{"compound": "N substituting for O near the a-Al2O3/a-InGaZnO4 interface", "system": "1.8 Å into the amorphous InGaZnO4 from interface 2, at a site bonded to 2 In + 2 Zn", "method": "HSE06", "remark": "one site in one model; a metastable level; includes a wider rearrangement of the stack; not converged with the cell's size; this method missed its lab check; includes rebonding", "configuration coordinate displacement ΔQ for the +2/+1 transition [amu^½ Å]": 24.0}
{"compound": "beta-Ga2O3", "space_group": "C2/m", "system": "Sb on Ga's site, on the Ga site with 6 O neighbours at a mean 2.00 Å, net spin 0 μB at charge +2 and 1 μB at charge +1", "method": "HSE06", "remark": "one charge is never the lowest (negative U)", "configuration coordinate displacement ΔQ for the +2/+1 transition [amu^½ Å]": 1.85, "largest shift in atomic position between the relaxed +2 and +1 charge states [Å]": 0.14}
{"compound": "TeZn", "space_group": "F-43m", "system": "Sn_{Zn} defect, net spin 0 μB at charge +2 and 1 μB at charge +1", "method": "DD-r²SCAN", "configuration coordinate displacement ΔQ for the +2/+1 transition [amu^½ Å]": 3.32, "largest shift in atomic position between the relaxed +2 and +1 charge states [Å]": 0.12}
{"compound": "zinc-blende SZn", "space_group": "F-43m", "system": "S_{Zn} defect, net spin 0 μB at charge +2 and 1 μB at charge +1", "method": "r²SCAN", "remark": "the spin is unsure; one charge would lose its carrier to a band", "configuration coordinate displacement ΔQ for the +2/+1 transition [amu^½ Å]": 6.04, "largest shift in atomic position between the relaxed +2 and +1 charge states [Å]": 0.49}
{"compound": "quartz (O2Si)", "space_group": "P3221", "system": "C_{O}–As_{Si} complex, net spin 2 μB at charge +3 and 1 μB at charge +2, in a metastable form at charge +2", "method": "r²SCAN", "remark": "it has rearranged away from the named sites; one charge is never the lowest (negative U); the same atoms are lower as another defect; the spin is unsure; the pair isn't bound at some charges; an unsure charge correction", "configuration coordinate displacement ΔQ for the +3/+2 transition [amu^½ Å]": 3.60, "largest shift in atomic position between the relaxed +3 and +2 charge states [Å]": 0.35}
{"compound": "monoclinic HfO2", "space_group": "P21/c", "system": "Si on Hf's site next to Si on Hf's site, net spin 1 μB at charge +1 and 0 μB at charge 0", "method": "r²SCAN", "configuration coordinate displacement ΔQ for the +1/0 transition [amu^½ Å]": 3.12, "largest shift in atomic position between the relaxed +1 and 0 charge states [Å]": 0.20}
{"compound": "rutile GeO2", "space_group": "P42/mnm", "system": "Cu_{Ge} defect, net spin 3 μB at charge 0 and 2 μB at charge -1", "method": "HSE06", "configuration coordinate displacement ΔQ for the 0/-1 transition [amu^½ Å]": 2.10, "largest shift in atomic position between the relaxed 0 and -1 charge states [Å]": 0.17}
{"compound": "zinc-blende SeZn", "space_group": "F-43m", "system": "Ag_{Zn} defect, net spin 1 μB at charge 0 and 0 μB at charge -1", "method": "DD-r²SCAN", "configuration coordinate displacement ΔQ for the 0/-1 transition [amu^½ Å]": 2.18, "largest shift in atomic position between the relaxed 0 and -1 charge states [Å]": 0.08}
{"compound": "HfO4Zr", "space_group": "Pc", "system": "Vac_{O}–Vac_{O} complex, on the O site with 2 Hf + 1 Zr neighbours at a mean 2.11 Å and the O site with 2 Hf + 2 Zr neighbours at a mean 2.19 Å, net spin 1 μB at charge -1 and 0 μB at charge -2, in a metastable form at charge -1", "method": "HISS", "remark": "one charge is never the lowest (negative U)", "configuration coordinate displacement ΔQ for the -1/-2 transition [amu^½ Å]": 4.98, "largest shift in atomic position between the relaxed -1 and -2 charge states [Å]": 0.45}
{"compound": "O vacancy near the interface of amorphous HfO2 on monolayer WSe2", "system": "2.0 Å into the amorphous HfO2 from interface 1, at a site bonded to 3 Hf", "method": "HSE06+D3(BJ)", "remark": "one site in one model; one charge is only metastable; the defect moves or rebonds away from this site; includes a wider rearrangement of the stack; a lower structure may be missing; this method missed its lab check; includes rebonding", "configuration coordinate displacement ΔQ for the +2/0 transition [amu^½ Å]": 22.5}
{"compound": "A-La2O3", "system": "Fe_{La} defect, net spin 5 μB at charge +4 and 4 μB at charge +3", "method": "r²SCAN", "remark": "the same atoms are lower as another defect; the spin is unsure; may be a broken-symmetry spin state; one charge would lose its carrier to a band", "configuration coordinate displacement ΔQ for the +4/+3 transition [amu^½ Å]": 2.78, "largest shift in atomic position between the relaxed +4 and +3 charge states [Å]": 0.40}
{"compound": "an O vacancy near the interface of HfO2/SiO2 on Si(110)", "system": "1.2 Å into the amorphous SiO2 from interface 1, the upper (110) face of Si against SiO2, at a site bonded to 2 Si", "method": "HSE06", "remark": "one site in one model; one charge is only metastable; the defect moves or rebonds away from this site; this method missed its lab check; includes rebonding", "configuration coordinate displacement ΔQ for the +2/0 transition [amu^½ Å]": 21.2}
{"compound": "extra O atom at an interstitial site near the amorphous HfO2/amorphous InGaZn4O7 interface", "system": "0.5 Å into the amorphous InGaZn4O7 from interface 1, bonded to 1 Ga + 1 In + 2 Zn at charge 0, bonded to 1 Ga + 1 In + 2 Zn at charge -2", "method": "HSE06", "remark": "one site in one model; the glass itself may hold the carrier; includes a wider rearrangement of the stack; the defect moves or rebonds away from this site; this method missed its lab check; includes rebonding", "configuration coordinate displacement ΔQ for the 0/-2 transition [amu^½ Å]": 9.3}
{"compound": "rutile O2Ti", "system": "Cu_{Ti} defect, net spin 3 μB at charge 0 and 2 μB at charge -1", "method": "HISS", "remark": "the same atoms are lower as another defect; depends on the cell's size", "configuration coordinate displacement ΔQ for the 0/-1 transition [amu^½ Å]": 3.12, "largest shift in atomic position between the relaxed 0 and -1 charge states [Å]": 0.24}
{"compound": "interstitial H near the interface of Al2O3 on cation-terminated In0.5Ga0.5As(001)", "system": "0.6 Å into the amorphous Al2O3 from interface 1, the upper cation-terminated (001) face of In0.5Ga0.5As against Al2O3, bonded to 1 O at charge +1, bonded to 1 O at charge -1", "method": "HSE06", "remark": "one site in one model; one charge is only metastable; includes a wider rearrangement of the stack; the H stays a proton, with its electrons on the stack's own atoms; this method missed its lab check; includes rebonding", "configuration coordinate displacement ΔQ for the +1/-1 transition [amu^½ Å]": 12.8}
{"compound": "monoclinic O2Zr", "space_group": "P21/c", "system": "Ni_{Zr} defect, net spin 1 μB at charge +1 and 2 μB at charge 0", "method": "r²SCAN", "remark": "the same atoms are lower as another defect; the spin is unsure", "configuration coordinate displacement ΔQ for the +1/0 transition [amu^½ Å]": 1.74, "largest shift in atomic position between the relaxed +1 and 0 charge states [Å]": 0.22}
{"compound": "cubic Y2O3", "space_group": "Ia-3", "system": "Zr on Y's site, on the Y site with 6 O neighbours at a mean 2.28 Å, net spin 1 μB at charge 0 and 0 μB at charge -1, in a metastable form at charge 0", "method": "DD-r²SCAN", "configuration coordinate displacement ΔQ for the 0/-1 transition [amu^½ Å]": 3.13, "largest shift in atomic position between the relaxed 0 and -1 charge states [Å]": 0.30}
{"compound": "cubic In2O3", "system": "Ir_{In} defect, on the In site with 6 O neighbours at a mean 2.18 Å, net spin 3 μB at charge +3 and 2 μB at charge +2", "method": "DD-r²SCAN", "configuration coordinate displacement ΔQ for the +3/+2 transition [amu^½ Å]": 1.84, "largest shift in atomic position between the relaxed +3 and +2 charge states [Å]": 0.11}
{"compound": "GaInO4Zn", "space_group": "P2/m", "system": "F_{i}–F_{O} complex, with its cations ordered, on the O site with 2 Ga + 2 Zn neighbours at a mean 1.99 Å, net spin 1 μB at charge +1 and 0 μB at charge 0", "method": "r²SCAN", "remark": "one charge would lose its carrier to a band", "configuration coordinate displacement ΔQ for the +1/0 transition [amu^½ Å]": 1.69, "largest shift in atomic position between the relaxed +1 and 0 charge states [Å]": 0.23}
{"compound": "h-BN", "system": "B_{N} defect, net spin 1 μB at charge -1 and 0 μB at charge -2", "method": "HSE06", "configuration coordinate displacement ΔQ for the -1/-2 transition [amu^½ Å]": 2.88, "largest shift in atomic position between the relaxed -1 and -2 charge states [Å]": 0.62}
{"compound": "β-N4Si3", "space_group": "P63/m", "system": "C_{N}–B_{Si} complex, on the N site with 3 Si neighbours at a mean 1.74 Å, net spin 1 μB at charge -1 and 0 μB at charge -2, in a metastable form at charge -1", "method": "HSE06", "remark": "the pair isn't bound at some charges", "configuration coordinate displacement ΔQ for the -1/-2 transition [amu^½ Å]": 0.99, "largest shift in atomic position between the relaxed -1 and -2 charge states [Å]": 0.08}
{"compound": "c-AsB", "system": "H_{i} defect, net spin 0 μB at charge +1 and 1 μB at charge 0", "method": "HISS", "configuration coordinate displacement ΔQ for the +1/0 transition [amu^½ Å]": 1.61, "largest shift in atomic position between the relaxed +1 and 0 charge states [Å]": 0.34}
{"compound": "4H-CSi", "system": "Vac_{Si}–Mg_{Si} complex, on the quasi-cubic site of Si and the quasi-cubic site of Si, net spin 1 μB at charge -1 and 2 μB at charge -2, in a metastable form at charge -2", "method": "DD-r²SCAN", "remark": "the same atoms are lower as another defect; may be a broken-symmetry spin state; the spin is unsure; the pair isn't bound at some charges", "configuration coordinate displacement ΔQ for the -1/-2 transition [amu^½ Å]": 3.80, "largest shift in atomic position between the relaxed -1 and -2 charge states [Å]": 0.80}
{"compound": "CaF2", "space_group": "Fm-3m", "system": "F_{i} defect, net spin 1 μB at charge 0 and 0 μB at charge -1", "method": "DD-r²SCAN", "configuration coordinate displacement ΔQ for the 0/-1 transition [amu^½ Å]": 3.22, "largest shift in atomic position between the relaxed 0 and -1 charge states [Å]": 0.25}
{"compound": "bixbyite O3Sc2", "system": "Vac_{Sc} defect, on the Sc site with 6 O neighbours at a mean 2.12 Å, net spin 1 μB at charge +2 and 0 μB at charge +1", "method": "HISS", "remark": "the same atoms are lower as another defect; the spin is unsure; may be a broken-symmetry spin state", "configuration coordinate displacement ΔQ for the +2/+1 transition [amu^½ Å]": 2.12, "largest shift in atomic position between the relaxed +2 and +1 charge states [Å]": 0.18}
{"compound": "w-AlN", "system": "Vac_{N}–Si_{Al} complex, net spin 0 μB at charge 0 and 1 μB at charge -1", "method": "r²SCAN", "configuration coordinate displacement ΔQ for the 0/-1 transition [amu^½ Å]": 1.54, "largest shift in atomic position between the relaxed 0 and -1 charge states [Å]": 0.15}
{"compound": "wurtzite GaN", "system": "N_{i}–As_{N} complex, net spin 1 μB at charge 0 and 0 μB at charge -1", "method": "r²SCAN", "remark": "the pair isn't bound at some charges", "configuration coordinate displacement ΔQ for the 0/-1 transition [amu^½ Å]": 2.50, "largest shift in atomic position between the relaxed 0 and -1 charge states [Å]": 0.21}
{"compound": "c-Si", "system": "Co_{i}–Zn_{Si} complex, net spin 1 μB at charge 0 and 2 μB at charge -1", "method": "r²SCAN", "remark": "the spin is unsure", "configuration coordinate displacement ΔQ for the 0/-1 transition [amu^½ Å]": 1.14, "largest shift in atomic position between the relaxed 0 and -1 charge states [Å]": 0.07}
{"compound": "rock-salt MgO", "system": "Mg-site vanadium, net spin 2 μB at charge +1 and 3 μB at charge 0", "method": "r²SCAN", "configuration coordinate displacement ΔQ for the +1/0 transition [amu^½ Å]": 1.11, "largest shift in atomic position between the relaxed +1 and 0 charge states [Å]": 0.11}
{"compound": "sapphire (Al2O3)", "system": "Mo_{Al} defect, net spin 1 μB at charge +2 and 2 μB at charge +1", "method": "DD-r²SCAN", "configuration coordinate displacement ΔQ for the +2/+1 transition [amu^½ Å]": 1.21, "largest shift in atomic position between the relaxed +2 and +1 charge states [Å]": 0.14}
{"compound": "an O vacancy near the interface of HfO2 on GaAs(110)", "system": "5.4 Å into the amorphous HfO2 from interface 1, the upper (110) face of GaAs against HfO2, at a site bonded to 3 Hf", "method": "HSE06", "remark": "one site in one model; the glass itself may hold the carrier; not converged with the cell's size; a lower structure may be missing; this method missed its lab check; includes rebonding", "configuration coordinate displacement ΔQ for the +2/0 transition [amu^½ Å]": 24.9}
{"compound": "an O vacancy near the interface of orthorhombic HfO2(100) on amorphous Al2O3", "system": "5.1 Å into the amorphous Al2O3 from interface 2, at a site bonded to 3 Al", "method": "HSE06", "remark": "one site in one model; a lower structure may be missing; this method missed its lab check; includes rebonding", "configuration coordinate displacement ΔQ for the +2/0 transition [amu^½ Å]": 12.3}